We ran r²SCAN on NaHHfF<sub>6</sub> (P1) (remark: doubtful) and found that its directional harmonic mean hole mass ⟨1/m<sub>h</sub>*⟩⁻¹ is 5.650 m_e.
When CaMg<sub>2</sub>Se<sub>3</sub> (P-3m1) is calculated with PBEsol, the directional harmonic mean hole mass ⟨1/m<sub>h</sub>*⟩⁻¹ is 0.383 m_e, the modulus of rigidity (Hill average) is 38.91 GPa, the E<sub>VRH</sub> is 96.19 GPa, the elastic stiffness c11 is 110.1 GPa and the elastic stiffness c12 is 34.64 GPa.
When ScY<sub>2</sub>N<sub>3</sub> (Immm) is calculated with mTASK, the directional harmonic mean hole mass ⟨1/m<sub>h</sub>*⟩⁻¹ is 0.377 m_e.
We ran HSE06 on CaAu<sub>2</sub>SiSTe<sub>3</sub> (Cm) (remark: doubtful) and found that its directional harmonic mean hole mass ⟨1/m<sub>h</sub>*⟩⁻¹ is 0.428 m_e.
When AcLaTl<sub>2</sub>SeS<sub>3</sub> (Pm) is calculated with r²SCAN, the directional harmonic mean hole mass ⟨1/m<sub>h</sub>*⟩⁻¹ is 0.425 m_e, the maximum zone-centre vibrational frequency of the computational cell is 238.0 1/cm and the mixing enthalpy with respect to P2/m AcLaTl<sub>2</sub>Se<sub>4</sub> and P2/m AcLaTl<sub>2</sub>S<sub>4</sub> is -1.092 meV atom⁻¹.
When lanthanum oxytelluride (La<sub>2</sub>O<sub>2</sub>Te) (P-3m1) is calculated with r²SCAN, the directional harmonic mean hole mass ⟨1/m<sub>h</sub>*⟩⁻¹ is 0.576 m_e, the modulus of rigidity (Hill average) is 45.88 GPa, the E<sub>VRH</sub> is 116.7 GPa, the elastic stiffness c11 is 132.4 GPa and the elastic stiffness c12 is 55.40 GPa.
When ordered AlSe<sub>0.5</sub>S<sub>0.5</sub> (Cm) is calculated with LDA, the directional harmonic mean hole mass ⟨1/m<sub>h</sub>*⟩⁻¹ is 0.477 m_e.
We ran LDA on ordered Al<sub>0.25</sub>In<sub>0.75</sub>S<sub>2</sub> (Cm) and found that its directional harmonic mean hole mass ⟨1/m<sub>h</sub>*⟩⁻¹ is 0.758 m_e.
When Ba2AgO2F (R-3m) is calculated with LDA (remark: doubtful), the directional harmonic mean hole mass ⟨1/m<sub>h</sub>*⟩⁻¹ is 3.411 m_e.
We ran r²SCAN on PbHg2TeSSe (P21) and found that its directional harmonic mean hole mass ⟨1/m<sub>h</sub>*⟩⁻¹ is 1.204 m_e.
We ran r2SCAN+D3(BJ) on BiSb<sub>3</sub>Te<sub>6</sub> (Pm) and found that its directional harmonic mean hole mass ⟨1/m<sub>h</sub>*⟩⁻¹ is 0.107 m_e, its maximum zone-centre vibrational frequency of the computational cell is 168.0 1/cm and its mixing enthalpy with respect to R-3m Sb<sub>2</sub>Te<sub>3</sub> and R-3m Bi<sub>2</sub>Te<sub>3</sub> is 1.641 meV atom⁻¹.
We ran TASK on ordered Ga<sub>0.2</sub>Al<sub>0.8</sub>P<sub>0.8</sub>As<sub>0.2</sub> (R3m) and found that its directional harmonic mean hole mass ⟨1/m<sub>h</sub>*⟩⁻¹ is 0.385 m_e.
When CdInGaTe<sub>4</sub> (I-4) is calculated with TASK, the directional harmonic mean hole mass ⟨1/m<sub>h</sub>*⟩⁻¹ is 0.275 m_e.
We ran r²SCAN on ordered Cd<sub>0.2</sub>Zn<sub>0.8</sub>S<sub>0.4</sub>Te<sub>0.6</sub> (R3m) and found that its directional harmonic mean hole mass ⟨1/m<sub>h</sub>*⟩⁻¹ is 0.273 m_e.
When SnHg<sub>3</sub>S<sub>4</sub> (P-43m) is calculated with rSCAN, the directional harmonic mean hole mass ⟨1/m<sub>h</sub>*⟩⁻¹ is 0.906 m_e.
When CdB<sub>2</sub>GeO<sub>6</sub> (R-3) is calculated with rMGGAC (remark: doubtful), the directional harmonic mean hole mass ⟨1/m<sub>h</sub>*⟩⁻¹ is 1.675 m_e.
We ran PBEsol on MgHfF<sub>6</sub> (Fm-3m) (remark: doubtful) and found that its directional harmonic mean hole mass ⟨1/m<sub>h</sub>*⟩⁻¹ is 3.347 m_e.
We ran LDA+U on ordered CdBe<sub>2</sub>S<sub>2.5</sub>Se<sub>0.5</sub> (R3m) and found that its directional harmonic mean hole mass ⟨1/m<sub>h</sub>*⟩⁻¹ is 0.697 m_e.
When BeCdZn<sub>2</sub>O<sub>4</sub> (R3m) is calculated with r²SCAN, the directional harmonic mean hole mass ⟨1/m<sub>h</sub>*⟩⁻¹ is 0.758 m_e.
When YHgO<sub>6</sub>I (P312) is calculated with r²SCAN, the directional harmonic mean hole mass ⟨1/m<sub>h</sub>*⟩⁻¹ is 2.375 m_e.
We ran PBEsol on Ba<sub>2</sub>Sr<sub>2</sub>P<sub>2</sub>O (I4/mmm) and found that its directional harmonic mean hole mass ⟨1/m<sub>h</sub>*⟩⁻¹ is 0.262 m_e, its modulus of rigidity (Hill average) is 30.64 GPa, its E<sub>VRH</sub> is 76.55 GPa, its elastic stiffness c11 is 109.6 GPa and its elastic stiffness c12 is 23.89 GPa.
When BaSrTe2 (R3m) is calculated with r²SCAN, the directional harmonic mean hole mass ⟨1/m<sub>h</sub>*⟩⁻¹ is 0.412 m_e.
We ran SCAN+rVV10 on MgPb<sub>3</sub>Sn<sub>2</sub>Te<sub>6</sub> (C2/m) and found that its directional harmonic mean hole mass ⟨1/m<sub>h</sub>*⟩⁻¹ is 0.112 m_e.
We ran r2SCAN+rVV10 on MoWSe2Te2 (P-6m2) (remark: doubtful) and found that its directional harmonic mean hole mass ⟨1/m<sub>h</sub>*⟩⁻¹ is 0.964 m_e.